Simulation summary

[r2SCAN+U and PBEsol+U] Co₃MnSe₄ [P4̄3m]: peak electromechanical coupling k² of the shear thickness mode = 2.4 %, highest e31,f under substrate clamping = 0.23 C m⁻², max. energy harvesting FoM = 0.56 GPa
[r2SCAN and HSE06] MnGa₂SeS₃ [P1]: peak electromechanical coupling k² of the shear thickness mode = 0.9 %, highest e31,f under substrate clamping = 0.21 C m⁻², max. energy harvesting FoM = 0.54 GPa
[r²SCAN] BaZrGe₃O₉ [P6̄c2]: peak electromechanical coupling k² of the shear thickness mode = 0.1 %, highest e31,f under substrate clamping = 0.07 C m⁻², max. energy harvesting FoM = 0.06 GPa
[r2SCAN+U and HSE06] ZnCo3F8 [C222]: peak electromechanical coupling k² of the shear thickness mode = 0.1 %, highest e31,f under substrate clamping = 0.04 C m⁻², max. energy harvesting FoM = 0.04 GPa
[r2SCAN+rVV10 and r2SCAN] Zn₂Sn₂Sb₃P [C2]: peak electromechanical coupling k² of the shear thickness mode = 0.2 %, highest e31,f under substrate clamping = 0.14 C m⁻², max. energy harvesting FoM = 0.1 GPa
[r²SCAN] NaLiB4O7 [Fdd2]: peak electromechanical coupling k² of the shear thickness mode = 9.4 %, highest e31,f under substrate clamping = 0.80 C m⁻², max. energy harvesting FoM = 11.8 GPa
[r²SCAN] Ba8Bi4O17 [P1]: peak electromechanical coupling k² of the shear thickness mode = 1.2 %, highest e31,f under substrate clamping = 0.45 C m⁻², max. energy harvesting FoM = 1.0 GPa
[r2SCAN+rVV10 and r2SCAN] Ca₂MgSb₂ [Cmc2₁]: peak electromechanical coupling k² of the shear thickness mode = 19.0 %, highest e31,f under substrate clamping = 1.21 C m⁻², max. energy harvesting FoM = 7.5 GPa
[r²SCAN] LaAl3(BO3)4 [R32]: peak electromechanical coupling k² of the shear thickness mode = 11.0 %, highest e31,f under substrate clamping = 1.57 C m⁻², max. energy harvesting FoM = 26.7 GPa
[r²SCAN] Sr₃La(CN₂)₂F₅ [Cm]: peak electromechanical coupling k² of the shear thickness mode = 9.2 %, highest e31,f under substrate clamping = 0.62 C m⁻², max. energy harvesting FoM = 3.5 GPa
[r²SCAN] mullite-type Al₅O₆(BO₃): peak electromechanical coupling k² of the shear thickness mode = 0.3 %, highest e31,f under substrate clamping = 0.16 C m⁻², max. energy harvesting FoM = 0.4 GPa
[r²SCAN] CuMg₂InS₄ [I4̄2m]: peak electromechanical coupling k² of the shear thickness mode = 3.2 %, highest e31,f under substrate clamping = 0.31 C m⁻², max. energy harvesting FoM = 1.4 GPa
[r2SCAN and PBEsol+U] TlV₅S₈ [Cm]: peak electromechanical coupling k² of the shear thickness mode = 0.5 %, highest e31,f under substrate clamping = 0.29 C m⁻², max. energy harvesting FoM = 0.31 GPa
[r²SCAN] CaGeS2 [Pmc21]: peak electromechanical coupling k² of the shear thickness mode = 8.1 %, highest e31,f under substrate clamping = 0.98 C m⁻²
[r²SCAN] Al₁₀Ge₂O₁₉ [Cmc2₁]: peak electromechanical coupling k² of the shear thickness mode = 0.4 %, highest e31,f under substrate clamping = 0.25 C m⁻², max. energy harvesting FoM = 0.99 GPa
[r²SCAN] La₂MgO₂Se₂ [P4̄m2]: peak electromechanical coupling k² of the shear thickness mode = 1.8 %, highest e31,f under substrate clamping = 0.33 C m⁻², max. energy harvesting FoM = 0.73 GPa